First-principles data

* theta-aluminium oxide, N_O-Vac_Al complex, charge -2, spin 1, on the Al site with 4 O at a mean 1.77 Å and the O site with 3 Al at a mean 1.83 Å, about Cs symmetry, nucleus: Al with 6 O at 1.84 to 1.96 Å, part of the defect, 3.53 Å from the atom with the most spin: DFT-HSE06 (remark: the isotropic part lacks core polarization) ²⁷Al Fermi contact coupling A_iso -0.17 MHz, ²⁷Al anisotropic hyperfine constant b (A∥ = a + 2b) 0.45 MHz
* wurtzite AlN [P63mc], Cr on Al's site, charge 0, spin 3/2, about Cs symmetry, nucleus: Al with 4 N at 1.85 to 1.90 Å, 3.15 Å from the atom with the most spin, mean of 2 alike: DFT-HSE06 (remark: the isotropic part lacks core polarization) ²⁷Al Fermi contact coupling A_iso 4.82 MHz, ²⁷Al anisotropic hyperfine constant b (A∥ = a + 2b) 0.55 MHz